Task: estimate the WC result for B2 NiMn (Pm-3m, no. 221) (ε = +4.5% along [111], all other strain components zero).
Answer: density of states within about 0.2 eV of the Fermi level 0.776 states/eV per atom, mean Fermi velocity 3.305 10⁵ m/s, spin polarisation near the Fermi level -57.18 % and largest spin moment on one atom 3.538 μB

Task: estimate the PET-OMAD-S (machine-learned potential) result for V2PdN (R3m, no. 160).
Answer: shear modulus (Hill average) 79.24 GPa, Young's modulus (Hill average) 211.8 GPa, elastic constant C11 320.6 GPa, elastic constant C12 129.8 GPa, elastic constant C13 175.0 GPa and elastic constant C33 361.2 GPa

Task: estimate the DFT (PBEsol) result for Ta2NbV3C3 (P3m1, no. 156).
Answer: bulk modulus 243 GPa

Q: What does MACE-MPA-0+D3(BJ) (machine-learned potential) give for NaAgIn2S2Te2 (C2)?
A: The formation energy is -0.52 eV/atom.

Q: What does hybrid DFT (HSE06) give for SrAuCuSi2 (I-4m2, no. 119) (-0.8% [001] uniaxial strain)?
A: The calculated band gap is 0.00 eV.

Q: What does PET-OMAD-S (machine-learned potential) give for Ta2Si (I4/mcm, no. 140) (under biaxial strain of +2.4% in the (110) plane)?
A: The lowest optical phonon at the zone centre (negative if imaginary) is 81.15 cm⁻¹.

Task: estimate the hybrid DFT (HSE06) result for RbNiSbF6 (P3, no. 143).
Answer: lattice constant a 5.701 Å, lattice constant c 5.747 Å, density 3.900 g/cm³ and mean distance to the nearest neighbour 2.101 Å

Task: estimate the DFT (PBEsol) result for In5P4Sb (I-4m2) (-1% biaxial strain in the (001) plane) (remark: without LO-TO splitting).
Answer: highest zone-center phonon 320 cm-1

Task: estimate the DFT (PBEsol) result for Cu6Si2N (Fm-3m) (remark: without LO-TO splitting).
Answer: highest zone-center phonon 498 cm-1

Q: What does vdW-DF3-opt2 give for YZn2Ga2 (I4/mmm) (at 1.5 GPa)?
A: The volume is 17.5 Å³/atom.

Task: estimate the EAM (force field) result for MgTiAuAg (F-43m, no. 216).
Answer: longitudinal speed of sound in a polycrystal 4.103 km/s, transverse speed of sound in a polycrystal 1.624 km/s and elastic Debye temperature 207.6 K

Q: What does r2SCAN+SOC give for Hf3Ru6InGa2 (Immm, no. 71)?
A: The volume is 15.6 Å³/atom.

Q: What does DFT (PBEsol) give for LaAu2Pt3 (Cmmm, no. 65)?
A: The longitudinal speed of sound in a polycrystal is 3.911 km/s, the transverse speed of sound in a polycrystal is 1.923 km/s and the elastic Debye temperature is 240.3 K.

Q: What does DFT-LDA give for ordered Cs0.5K0.5CdAs (P-3m1, no. 164)?
A: The calculated band gap is 0.00 eV.

Q: What does DFT (PBEsol) give for PdAg (Fddd)?
A: The volume is 15.5 Å³/atom.

Q: What does hybrid DFT (HSE06) give for Sr4CoAu (P4/mmm, no. 123)?
A: The calculated band gap is 0.00 eV.

Task: estimate the MACE-MPA-0 (machine-learned potential) result for ordered In0.5Ga0.5S (P2_1/m, no. 11).
Answer: lowest optical phonon at the zone centre (negative if imaginary) 29.25 cm⁻¹

Task: estimate the HSE03 result for TaNb2C2 (R-3m, no. 166).
Answer: density of states within about 0.2 eV of the Fermi level 0.286 states/eV per atom

Task: estimate the r2SCAN+D4 result for CaZn4S4Se (R3m).
Answer: hole mass (harmonic mean over directions) 0.477 m_e

Q: What does hybrid DFT (HSE06) give for CsZnP (P-6m2, no. 187)?
A: The calculated band gap is 1.46 eV.

Task: estimate the DFT (PBEsol) result for YPdGa2Al4 (P4/mmm, no. 123) (remark: without LO-TO splitting).
Answer: highest zone-center phonon 331 cm-1

Q: What does LAK give for anti-Ruddlesden–Popper Ca4Bi2O?
A: The calculated band gap is 1.06 eV.

Q: What does DFT (r2SCAN) give for PtNi3Ge2Si2 (Amm2)?
A: The lattice constant a is 3.346 Å, the lattice constant b is 6.450 Å, the lattice constant c is 9.632 Å, the density is 9.148 g/cm³ and the mean distance to the nearest neighbour is 2.386 Å.

Task: estimate the hybrid DFT (HSE06) result for CdTiTeO6 (P312, no. 149) (with the lattice vectors of MgTiTeO6).
Answer: calculated smallest direct gap 4.282 eV